Calculations on substitutional Co at the Al site of the Σ5 (310)[001] symmetric tilt grain boundary in CsCl-type IrAl (one impurity atom per 0.85 nm²) with r2SCAN (remark: not checked against measurements) yield a min E_seg vs. substitutional solute in bulk IrAl (E_seg < 0: segregation favored) of -0.09 eV.

Calculations on the Si_Al substitutional defect at the coincidence interface between IrAl(110) and O-terminated SiO2(0001) (α-quartz) (substituting for Al 0.3 Å from the interface plane, towards the SiO2, one solute atom per 1.27 nm², matched at 10:6 surface cells, rotated by 0°, SiO2 strained by 1.4% and -0.6%) with r2SCAN (remark: not checked against measurements; an idealized interface, with no sites tried inside the SiO2; the partner has distorted; the host has moments that may be an artifact) yield an energy of the segregated solute minus that of the solute on a substitutional site in bulk IrAl of -1.18 eV.